Calculated properties

| Compound | Symmetry | Case | Theory | γ_surf [J/m^2] |
|---|---|---|---|---|
| GaCoGe (100) | P4/nmm | 11.8 Å thin film | SevenNet-0 (machine-learned potential) | 0.70 |
| Y6GeTe3Se2 (010) | C2/m | 6.2 Å thin film | SevenNet-0 (machine-learned potential) | 0.61 |